Simulation summary

Calculations on the gas-phase electron-impact dissociative ionization TaF2(NH2) + e⁻ → F⁺ + TaF(NH2) + 2e⁻ with B2GP-PLYP-D3(BJ)//ωB97X-D3(BJ) (remark: not checked against measurements; a ground state's spin is unsure; spin-contaminated) yield a thermochemical threshold energy at 0 K of 23.98 eV.
With B2GP-PLYP-D3(BJ)//ωB97X-D3(BJ), we obtain for the gas-phase ion-pair formation e⁻ + Si(nPr)F3 → Si(nPr)F2⁺ + F⁻ + e⁻ (remark: not checked against measurements) a thermochemical threshold energy at 0 K of 10.82 eV.
Calculations on the gas-phase electron-impact dissociative ionization SnH2(NH2) + e⁻ → SnH2⁺ (weakly bound complex) + NH2 + 2e⁻ with CCSD(T)//ωB97X-D3(BJ) (remark: not checked against measurements) yield a thermochemical threshold energy at 0 K of 9.80 eV.
Calculations on the gas-phase ion-pair formation e⁻ + HfCp(NH2)3 → Hf(NH2)3⁺ + Cp⁻ + e⁻ with ωB97M-V//ωB97X-D3(BJ) (remark: not checked against measurements) yield a thermochemical threshold energy at 0 K of 8.38 eV.
Calculations on the gas-phase dissociative ionization e⁻ + InCl(OEt) → InCl + OEt⁺ (rearranged) + 2 e⁻ with r²SCAN-D4//ωB97X-D3(BJ) (remark: not checked against measurements) yield a thermochemical threshold energy at 0 K of 7.53 eV.
With ωB97M-V//ωB97X-D3(BJ), we obtain for the gas-phase dissociative ionization e⁻ + MeCH=NH → CH3CHN + H⁺ + 2 e⁻ (parent molecule: ethanimine) a thermochemical threshold energy at 0 K of 17.24 eV.
Calculations on the gas-phase DI process e⁻ + RhF(NH2) → 2e⁻ + RhF⁺ + NH2 with r²SCAN-D4//ωB97X-D3(BJ) (remark: not checked against measurements; a ground state's spin is unsure) yield a thermochemical threshold energy at 0 K of 11.97 eV.
Calculations on the gas-phase ion-pair formation e⁻ + Mo(MeCp) → Mo⁺ + MeCp⁻ + e⁻ with PBE0-D3(BJ)//ωB97X-D3(BJ) (remark: not checked against measurements) yield a thermochemical threshold energy at 0 K of 7.73 eV.
With B2GP-PLYP-D3(BJ)//ωB97X-D3(BJ), we obtain for the gas-phase ion-pair formation e⁻ + MoOCl(NEt2) → MoO(NEt2)⁺ (rearranged) + Cl⁻ + e⁻ (remark: not checked against measurements; a ground state's spin is unsure) a thermochemical threshold energy at 0 K of 7.59 eV.
Calculations on the gas-phase dissociative electron attachment e⁻ + MoCpCl(CO) → MoCl(CO)⁻ + Cp with PBE0-D3(BJ)//ωB97X-D3(BJ) (remark: not checked against measurements) yield a thermochemical threshold energy at 0 K of 2.28 eV.
Calculations on the gas-phase ion-pair formation e⁻ + PH2Me → PHMe⁺ + H⁻ + e⁻ with PBE0-D3(BJ)//ωB97X-D3(BJ) (remark: not checked against measurements) yield a thermochemical threshold energy at 0 K of 11.50 eV.
Calculations on the gas-phase electron-impact dissociative ionization MoH2F4 + e⁻ → F⁺ + MoH2F3 + 2e⁻ with B2GP-PLYP-D3(BJ)//ωB97X-D3(BJ) (remark: not checked against measurements) yield a thermochemical threshold energy at 0 K of 21.04 eV.